freestanding (100)-oriented antipolar Pbca HfO₂ thin film with a thickness of 4 cation layers, indices based on a 10.0 × 5.2 × 5.0 Å unit cell, bare surfaces
functional: HSE06 on r²SCAN+rVV10 geometries
remark: not checked against measurements; it may have no barrier to the lower form; only metastable; the k-mesh can miss a band edge
electron affinity (from the bulk band edge, mean of both faces): 2.65 eV

t-ZrO₂ (110) slab in vacuum (P42/nmc, 6 cation layers), indexing cell 3.6 × 3.6 × 5.2 Å, biaxial strain: +1.5%, adsorbates: none, symmetry: constrained
functional: r²SCAN+rVV10
remark: not checked against measurements; keeps its phase only while its symmetry is held; the k-mesh can miss a band edge
electron affinity (from the bulk band edge, mean of both faces): 3.41 eV

vacuum-separated Hf₀.₅Zr₀.₅O₂ (111) slab containing 2 cation layers and constructed from the monoclinic structure (space group P21/c), hafnium and zirconium occupying alternate planes, 4 H₂O added to each face of the 49 Å² cell
functional: HSE06 on r²SCAN+rVV10 geometries
remark: not checked against measurements; sensitive to the arrangement of H; the k-mesh can miss a band edge
electron affinity (from the bulk band edge, face with the higher vacuum level): 1.88 eV
electron affinity (from the bulk band edge, face with the lower vacuum level): 1.72 eV